Relaxed structures from a DFT study of IrF6 adsorbed on Al/Ir-terminated IrAl(110) precovered with 3.9 C2H5 per nm²

They can include metastable forms and reference structures, such as a clean host or a free molecule. Learned potentials proposed many of the starting structures, and made any amorphous part.

A slab (Al32C8F6H20Ir33), relaxed in rev-vdW-DF2 with the first 32 atoms held:
99
Lattice="10.4141 0 0 -3.4714 9.8185 0 0 0 22.5" pbc="T T F"
Ir 0.868 1.227 6
Al 3.471 1.227 6
Ir 6.075 1.227 6
Al 8.678 1.227 6
Al 0 3.682 6
Ir 2.603 3.682 6
Al 5.207 3.682 6
Ir 7.81 3.682 6
Ir -0.868 6.136 6
Al 1.736 6.136 6
Ir 4.339 6.136 6
Al 6.943 6.136 6
Al -1.736 8.591 6
Ir 0.868 8.591 6
Al 3.471 8.591 6
Ir 6.075 8.591 6
Al 0 0 8.126
Ir 2.603 0 8.126
Al 5.207 0 8.126
Ir 7.81 0 8.126
Ir -0.868 2.455 8.126
Al 1.736 2.455 8.126
Ir 4.339 2.455 8.126
Al 6.943 2.455 8.126
Al -1.736 4.909 8.126
Ir 0.868 4.909 8.126
Al 3.471 4.909 8.126
Ir 6.075 4.909 8.126
Ir -2.603 7.364 8.126
Al 0 7.364 8.126
Ir 2.603 7.364 8.126
Al 5.207 7.364 8.126
Ir 0.836 1.248 10.203
Ir 6.062 1.235 10.198
Ir 2.595 3.686 10.211
Ir 7.84 3.676 10.211
Ir -0.84 6.117 10.218
Ir 4.322 6.146 10.194
Al 6.956 6.116 10.234
Al -1.717 8.596 10.244
Ir 0.887 8.57 10.213
Ir 6.084 8.589 10.211
Al 3.468 1.246 10.258
Al 8.685 1.221 10.262
Al -0.007 3.687 10.326
Al 5.191 3.679 10.267
Al 1.728 6.149 10.328
Al 3.47 8.585 10.271
Ir 2.584 0.057 12.211
Ir 6.004 4.955 12.217
Ir -2.594 7.356 12.219
Ir 7.777 0.032 12.259
Al 5.183 0.02 12.415
Ir 9.464 2.395 12.398
Ir 4.311 2.469 12.406
Al 6.888 2.495 12.359
Ir 0.854 4.907 12.416
Al 3.428 4.905 12.437
Ir 2.603 7.436 12.372
Al 1.695 2.473 12.461
Al 5.169 7.374 12.452
Al -3.45 9.803 12.621
Al 8.679 4.904 12.656
Al 0.013 7.378 12.684
H 8.091 0.195 14.252
F 8.028 5.237 14.299
F 6.913 9.123 14.27
C 3.453 7.111 14.386
F -0.263 7.783 14.419
C 9.314 2.051 14.546
H 4.557 7.258 14.513
C 4.654 2.141 14.553
C 0.856 4.864 14.595
H 3.336 6.049 14.669
H 5.189 1.195 14.754
H -0.129 1.7 14.917
H -0.181 4.719 14.911
H 1.124 5.876 14.915
C 8.24 1.068 14.983
H 3.649 1.968 14.957
H 1.549 2.816 15.032
H 9.124 3.028 15.013
H 6.393 3.438 14.995
Ir -2.258 7.39 15.014
H 7.261 1.542 15.125
H 2.812 4.054 15.158
H 4.852 4.239 15.198
C 5.353 3.267 15.316
C 1.742 3.867 15.319
H 2.898 9.04 15.262
C 2.796 7.967 15.47
H 1.724 7.753 15.57
F 6.404 6.965 15.672
H 8.508 0.524 15.907
F -1.903 8.935 16.052
F -1.321 6.271 16.222
H 5.379 3.037 16.397
H 1.559 3.927 16.408
H 3.279 7.768 16.443

A slab (Al32C8F6H20Ir33), relaxed in rev-vdW-DF2 with the first 32 atoms held:
99
Lattice="10.4141 0 0 -3.4714 9.8185 0 0 0 22.5" pbc="T T F"
Ir 0.868 1.227 6
Al 3.471 1.227 6
Ir 6.075 1.227 6
Al 8.678 1.227 6
Al 0 3.682 6
Ir 2.603 3.682 6
Al 5.207 3.682 6
Ir 7.81 3.682 6
Ir -0.868 6.136 6
Al 1.736 6.136 6
Ir 4.339 6.136 6
Al 6.943 6.136 6
Al -1.736 8.591 6
Ir 0.868 8.591 6
Al 3.471 8.591 6
Ir 6.075 8.591 6
Al 0 0 8.126
Ir 2.603 0 8.126
Al 5.207 0 8.126
Ir 7.81 0 8.126
Ir -0.868 2.455 8.126
Al 1.736 2.455 8.126
Ir 4.339 2.455 8.126
Al 6.943 2.455 8.126
Al -1.736 4.909 8.126
Ir 0.868 4.909 8.126
Al 3.471 4.909 8.126
Ir 6.075 4.909 8.126
Ir -2.603 7.364 8.126
Al 0 7.364 8.126
Ir 2.603 7.364 8.126
Al 5.207 7.364 8.126
Ir 6.069 1.23 10.193
Ir 0.835 1.252 10.202
Ir 2.596 3.686 10.216
Ir 7.838 3.676 10.204
Ir -0.836 6.116 10.215
Al 6.952 6.115 10.241
Ir 4.304 6.155 10.193
Al -1.722 8.592 10.236
Ir 0.887 8.566 10.215
Ir 6.084 8.591 10.208
Al 3.467 1.249 10.259
Al 8.687 1.225 10.269
Al -0.012 3.686 10.334
Al 5.187 3.683 10.264
Al 1.728 6.133 10.342
Al 3.476 8.587 10.273
Ir 2.564 0.051 12.199
Ir 6.029 4.92 12.22
Ir -2.577 7.356 12.22
Ir 7.786 0.027 12.27
Al 5.193 0.023 12.373
Ir 9.454 2.39 12.413
Ir 4.307 2.457 12.395
Al 6.891 2.494 12.36
Ir 0.839 4.873 12.434
Ir 2.655 7.42 12.414
Al 5.214 7.36 12.416
Al 1.697 2.459 12.467
Al 3.434 4.908 12.475
Al 0.037 7.336 12.582
Al -3.45 9.795 12.648
Al 8.658 4.917 12.752
H 8.101 0.097 14.216
F -0.199 7.945 14.261
F 6.911 9.094 14.297
F 8.117 5.321 14.417
C 4.67 1.982 14.516
C 9.25 2.006 14.555
C 0.87 4.721 14.609
C 2.728 7.676 14.579
H 5.208 1.026 14.675
H 2.917 8.735 14.808
H -0.186 1.696 14.942
H 3.669 1.782 14.919
H -0.164 4.576 14.931
C 8.212 0.97 14.961
H 1.524 2.642 14.979
H 9.007 2.967 15.032
H 6.398 3.284 15.004
H 1.157 5.716 14.961
H 4.795 7.062 15.037
Ir -2.111 7.493 15.031
H 1.724 7.462 14.959
H 7.217 1.394 15.122
H 2.817 3.845 15.099
H 3.599 5.753 15.131
C 5.369 3.068 15.336
C 1.749 3.683 15.284
H 4.846 4.032 15.285
C 3.753 6.829 15.308
H 8.507 0.403 15.862
F -1.722 9.116 15.933
F 6.692 7.06 15.95
F -1 6.47 16.172
H 5.42 2.771 16.399
H 1.595 3.714 16.379
H 3.681 6.986 16.401

A slab (Al32C8H20Ir32), relaxed in rev-vdW-DF2 with the first 32 atoms held:
92
Lattice="10.4141 0 0 -3.4714 9.8185 0 0 0 22.5" pbc="T T F"
Ir 0.868 1.227 6
Al 3.471 1.227 6
Ir 6.075 1.227 6
Al 8.678 1.227 6
Al 0 3.682 6
Ir 2.603 3.682 6
Al 5.207 3.682 6
Ir 7.81 3.682 6
Ir -0.868 6.136 6
Al 1.736 6.136 6
Ir 4.339 6.136 6
Al 6.943 6.136 6
Al -1.736 8.591 6
Ir 0.868 8.591 6
Al 3.471 8.591 6
Ir 6.075 8.591 6
Al 0 0 8.126
Ir 2.603 0 8.126
Al 5.207 0 8.126
Ir 7.81 0 8.126
Ir -0.868 2.455 8.126
Al 1.736 2.455 8.126
Ir 4.339 2.455 8.126
Al 6.943 2.455 8.126
Al -1.736 4.909 8.126
Ir 0.868 4.909 8.126
Al 3.471 4.909 8.126
Ir 6.075 4.909 8.126
Ir -2.603 7.364 8.126
Al 0 7.364 8.126
Ir 2.603 7.364 8.126
Al 5.207 7.364 8.126
Ir 0.843 1.245 10.203
Ir 6.045 1.247 10.203
Ir 2.598 3.684 10.223
Ir 7.845 3.665 10.198
Ir -0.838 6.115 10.205
Ir 4.314 6.154 10.201
Ir 0.897 8.566 10.201
Ir 6.07 8.595 10.19
Al 3.462 1.226 10.305
Al 8.673 1.227 10.273
Al 0.006 3.676 10.349
Al 5.205 3.693 10.3
Al 1.739 6.128 10.35
Al 6.952 6.139 10.252
Al -1.73 8.585 10.258
Al 3.467 8.592 10.278
Ir 6.105 4.96 12.257
Ir -2.576 7.345 12.269
Ir -0.894 9.787 12.27
Ir 4.331 9.812 12.253
Al 5.178 0.006 12.421
Al 1.723 2.43 12.45
Ir 9.476 2.372 12.435
Ir 4.345 2.467 12.447
Al 6.919 2.488 12.41
Al 3.484 4.919 12.444
Ir 2.639 7.422 12.44
Al -1.723 4.899 12.469
Ir 0.889 4.877 12.457
Al 0.007 7.355 12.467
Al 5.242 7.371 12.462
Al -3.454 9.775 12.461
C 9.427 2.02 14.589
C 4.372 2.424 14.633
C 0.458 5.152 14.578
C 2.917 7.47 14.604
H 8.093 0.27 14.672
H -0.599 4.928 14.807
H 0.581 6.213 14.844
H -0.06 1.503 14.889
H 4.877 1.497 14.94
H 3.971 7.679 14.851
H 3.331 2.299 14.963
H 2.721 6.452 14.958
H 7.298 1.812 15.08
H -0.943 3.014 15.05
H 6.071 3.736 15.108
H 4.52 4.56 15.149
H 2.309 9.5 15.141
C 8.243 1.253 15.172
H 0.975 8.333 15.199
H 1.237 3.235 15.303
C 5.01 3.598 15.371
H 2.409 4.557 15.372
C 2.054 8.457 15.389
C 1.346 4.312 15.492
H 8.393 1.042 16.249
H 4.949 3.441 16.464
H 2.215 8.336 16.477
H 1.085 4.487 16.553
